With hybrid DFT (HSE06), we obtain for triclinic C11H16N4O2S (space group P-1, triclinic) a calculated E_gap of 4.12 eV.
Calculations on monoclinic K3Ac2BiS6 (space group C2/m, monoclinic) with r2SCAN+rVV10 yield a ΔHf of -1.78 eV per atom.
With DFT (r2SCAN), we obtain for Mg4PdPt (space group C2/m) a R(450 nm) of 56 %, a R(550 nm) of 60 %, a R(633 nm) of 67 % and a R(650 nm) of 69 %.
Calculations on tetragonal Pd9Zn2Sb (space group P4/mmm, tetragonal) with DFT (r2SCAN) yield an interband imaginary permittivity ε″ at 3 eV of 12 and an interband imaginary permittivity ε″ at 5 eV of 5.7.
With DFT (r2SCAN), we obtain for tetragonal La2IrAu3Al4 (space group P-4m2, tetragonal) a wavelength of the reflectance dip of 580 nm and a reflectance at the dip of 48 %.
Calculations on rhombohedral KLi6SbO6 (space group R-3m, rhombohedral) with hybrid DFT (HSE06) yield a calculated lowest direct bandgap of 5.21 eV, a calculated E_gap with SO coupling of 5.21 eV and a calculated minimum vertical band gap in the presence of SOC of 5.21 eV.
With r2SCAN+SOC, we obtain for triclinic K4PtP2S8 (space group P-1, triclinic) a spin splitting of the valence band of 0.00 meV, a VB spin-splitting coefficient α of 0.00 eV Å, a conduction-band spin splitting of 0.00 meV and a conduction-band spin-splitting coefficient α of 0.00 eV Å.
Calculations on monoclinic SrIrO3 (space group C2/c, monoclinic) with DFT (r2SCAN) yield a ρ × λ (worst axis) of 167 ×10⁻¹⁶ Ω m².
Calculations on Sc5GeTe4 (space group I4/m) with DFT (r2SCAN) yield a R(450 nm) of 33 %, a R(550 nm) of 34 %, a R(633 nm) of 32 % and a R(650 nm) of 32 %.
Calculations on Li3GaAl2O6 (space group C2/m) with DFT (r2SCAN) yield a mh* at 6° from [101] of 0.85 m_0, a mh* along b of 2.4 m_0 and a mh* at 7° from [10−1] of 3.7 m_0.
Calculations on tetragonal Y2Zr2GaSb (space group I4mm, tetragonal) with DFT (r2SCAN) yield an optical absorption per unit volume of a small spherical particle in water between 400 and 700 nm of 18 μm²/μm³ and an optical absorption per unit volume of a small spherical particle in water between 700 and 1350 nm of 6.3 μm²/μm³.
Calculations on orthorhombic Ca3YIn2 (space group Pmc2_1, orthorhombic) with DFT (r2SCAN) yield a per-atom electron population of the occupied Y(4d) states of 1.9, an yttrium 4d band centre (filled states only, Fermi level at zero) of -1.16 eV, a per-atom electron population of the occupied In(5s) states of 1.5, an indium 5s band centre (filled states only, Fermi level at zero) of -5.27 eV, a per-atom electron population of the occupied In(5p) states of 3.3 and an indium 5p band centre (filled states only, Fermi level at zero) of -1.14 eV.